Simulation summary

With r2SCAN with independent particles and HSE06's gap, at long wavelengths, we obtain for tetragonal cadmium zinc selenide CdZnSe2 (No. 115) a static birefringence Δn (IPA) of 0.008 and a n(0) (IPA) of 2.48. Calculations on cubic magnesium iron chromium oxide MgFeCr4O8 (No. 216) with r2SCAN+U with independent particles and r2SCAN+U's gap, at long wavelengths yield a static birefringence Δn (IPA) of 0.044 and a n(0) (IPA) of 2.19. With r2SCAN with independent particles and HSE06's gap, at long wavelengths, we obtain for tetragonal CuGa3P2Se2 (No. 115) a static birefringence Δn (IPA) of 0.075 and a n(0) (IPA) of 2.88. With r2SCAN+rVV10 with independent particles and HSE06's gap, at long wavelengths, we obtain for rhombohedral calcium aluminum oxide Ca3Al2O6 (No. 166) a static birefringence Δn (IPA) of 0.020 and a n(0) (IPA) of 1.71. As measured, Ca3Al2O6 (Pa-3) has a refractive index of 1.71 (at 589 nm, 298 K).